Compound, Space group, Functional, Excess of the least direct gap over the band gap by DD-r2SCANH [eV]
tetragonal TlS, I4/mcm, DD-r2SCANH with spin-orbit coupling, 0.36
rhombohedral K3Au3P2, R-3m, DD-r2SCANH with spin-orbit coupling, 0.00